DFT results

crystal, symmetry, case, method, remark, result
Au on W's site in amorphous W2C, -, mean over sites, r²SCAN, a learned potential made the glass, Bader charge of Au -0.58 e; Bader volume of Au 18.2 Å³; magnetic moment of Au 0.0 μB; distance from Au to its nearest atom 2.34 Å
pristine Mo(110), -, "reaction Hf(NMe2)4 → C8H23HfN4* + H* (by C-H scission; Hf(NMe2)4 = tetrakis(dimethylamido)hafnium) at a full inhibitor layer of bis(dimethylamino)dimethylsilane (bound by SiMe2(NMe2)2 → SiC6H17N2* + ½ H2; 2.0 per nm²), A = 1.54 nm², P = 10 Pa", transition-state theory on r2SCAN+rVV10, "not checked against measurements; an unconfirmed saddle; the inhibitors move aside, over an unknown barrier; with estimated vibrations", Arrhenius activation energy of the reaction from the adsorbed state (250 °C) 1.46 eV; log10 of the prefactor of the reaction from the adsorbed state in s⁻¹ (250 °C) 9.1; log10 of the rate constant of the reaction from the adsorbed state in s⁻¹ (250 °C) -5.0; log10 of the reaction probability per collision (250 °C) -18.6
"methylated amorphous SiO2 (a model of SiOCH), with 2.8 Si-CH3 and 1.4 OH per nm²", -, "tricarbonyl(trimethylenemethane)ruthenium adsorbed on a full inhibitor layer of butyl(dimethylamino)dimethylsilane (bound by SiMe2(nBu)(NMe2) + H* → SiC6H15* + C2H7N; 0.7 per nm²), 1.45 nm² cell", transition-state theory on ωB97M-V//r2SCAN+rVV10, not checked against measurements; one patch of a glass that a learned potential made; the slab may have a lower form; with estimated vibrations, Arrhenius activation energy of molecular desorption (250 °C) 0.58 eV; log10 of the rate constant of molecular desorption in s⁻¹ (150 °C) 10.6; log10 of the rate constant of molecular desorption in s⁻¹ (250 °C) 11.9; log10 of the rate constant of molecular desorption in s⁻¹ (350 °C) 12.8
aqueous cleavage of the P-O bond of PO(OH)2-OSi(OH)3 (a cluster model of phosphosilicate glass) by F⁻, -, "3 further explicit waters, etchant at 1 mol/L, an alternative to the lowest path found, dissociative path", LC-ωPBE-D3(BJ)/SMD//B3LYP-D4, "this method missed its lab check; rough, as a constrained structure stands in for a saddle", Gibbs energy barrier at 25 °C (largest rise from the reactants or any minimum reached first) 161.9 kJ/mol
180° ferroelectric domain wall lying in the (31-40) plane of wurtzite ZnS, -, "stepped IDB* (a kink each 3½ cells), propagating through movement of those kinks, under -2% c-plane biaxial strain", HSE06 on r2SCAN+rVV10 geometries, not checked against measurements; small changes of the gap are unreliable, "theoretical band gap (of a single domain, on the supercell's k-mesh) 3.36 eV; theoretical band gap (with the walls, on the supercell's k-mesh) 3.41 eV; valence band edge relative to a single domain's 0.00 eV; conduction band edge relative to a single domain's 0.05 eV"
amorphous ternary oxide containing indium and zinc in a mole ratio of 1 to 1, -, "In atom (bonded to 6 O; 3.38 Å from the defect) at an O vacancy (charge +2; the missing O was bonded to 4 In; nearest metals In at 2.1 Å, In at 2.3 Å, In at 2.3 Å, In at 2.6 Å and Zn at 3.0 Å)", HSE06 on r2SCAN geometries, "such values missed their lab check, which had only other elements; a learned potential made the glass", quadrupole coupling C_Q of ¹¹⁵In 130 MHz
monoclinic indium gallium zinc oxide, P2/m, "complex of Al at the Ga position and a F interstitial defect, Ga and Zn ordered in rows, charge +2, spin 3/2, about C1 symmetry, nucleus: O with 1 Ga at 1.84 Å and 1 Al at 1.96 Å, 3.74 Å from the atom with the most spin", DD-PBE0 on HSE06 geometries, -, isotropic ¹⁷O hyperfine coupling a -16.3 MHz; axial ¹⁷O hyperfine coupling b (A∥ = a + 2b) -34.5 MHz; quadrupole coupling eQVzz/h of ¹⁷O -10.5 MHz; net spin on the atom (in its Voronoi cell) 0.658 electrons
gas-phase reaction Hf(CH2tBu)(NMe2)3 → Hf(NMe2)3 + CH2tBu, -, -, ωB97M-V//PBE0-D3(BJ), not checked against measurements, bond dissociation enthalpy at 298 K 328.6 kJ/mol; Gibbs energy of reaction at 298 K and 1 bar 268 kJ/mol; Gibbs energy of reaction at 500 K and 1 bar 225 kJ/mol; Gibbs energy of reaction at 700 K and 1 bar 183 kJ/mol
F⁻-assisted Si–O hydrolysis step in the aqueous etching of SiO2 (modeled by the Si(OSiH3)(OH)2-OSiH3 cluster), -, "1 M etchant, 3 more waters treated explicitly, associative channel, distinct from the lowest-lying path found", r2SCAN-D4/SMD//B3LYP-D4, this method missed its lab check, Gibbs energy barrier at 25 °C (largest rise from the reactants or any minimum reached first) 66.5 kJ/mol
the gas-phase dissociation GaMe2Br⁺ → GaMeBr + CH3⁺, -, -, ωB97M-V//ωB97X-D3(BJ), not checked against measurements, dissociation energy at 0 K 3.59 eV
baddeleyite-type hafnium dioxide, -, "N at the O position, at the O site with 3 Hf neighbors (average distance 2.08 Å), spin moment 0 μB in the +3 charge state and 1 μB in the +2 charge state, with the +2 charge state in a metastable structure", r²SCAN, one charge is never the lowest (negative U); a lower electronic state was found; one vibration describes it poorly; such values missed their lab check, "Huang Rhys factor (charge +3, from the geometry of charge +2) 22; effective phonon energy (charge +3, along the +3/+2 configuration coordinate) 55 meV; Huang Rhys factor (charge +2, from the geometry of charge +3) 110; effective phonon energy (charge +2, along the +3/+2 configuration coordinate) 32 meV"
SiI2N(CH3)2(ads) → N(CH3)2(ads) + SiI2(ads) on Mo3Si(110) with Si termination, -, -, rev-vdW-DF2, not checked against measurements, reaction energy (each species adsorbed separately) 0.17 eV
gaseous NbMe5, -, name: pentamethylniobium, ωB97X-D3(BJ), -, Hirshfeld charge on the Nb atom 0.83 e; least positive Hirshfeld charge on one methyl ligand -0.17 e; most positive Hirshfeld charge on one methyl ligand -0.16 e
pristine W(110), -, "WOCl4 adsorbed, A = 1.13 nm², P = 10 Pa", transition-state theory on rev-vdW-DF2//r2SCAN+rVV10, this method missed its lab check on desorption; the adsorbed molecule has a nearly broken bond, "log10 of the equilibrium fractional coverage by the intact molecule, ignoring reactions (250 °C) 0.0"
OSG network (SiCOH) of composition Si30C10O55H30 with a third as many CH3 groups as silicon atoms, -, "one NH3 molecule, lowest-energy site in one cell, centered 2.68 Å from the nearest atom of the pristine glass, shortest H–H contact 2.51 Å", r2SCAN+rVV10, not checked against measurements; the glass is a bond-switching model, "solution energy (from the free gas, negative if bound) -0.46 eV; zero-point correction to the solution energy 0.06 eV"
orthorhombic La3Tl5, Cmcm, "r²SCAN geometry, b < a < c setting", r2SCAN + Boltzmann transport with a constant mean free path, "this method missed its lab check; the bands' parts of the mean Hall coefficient nearly cancel, so unequal scattering could change even its sign", apparent carrier density from the size of the mean Hall coefficient at 295 K 1.97 ×10²² cm⁻³; Hall mobility at 295 K per nm of mean free path 0.981 cm²/(V s)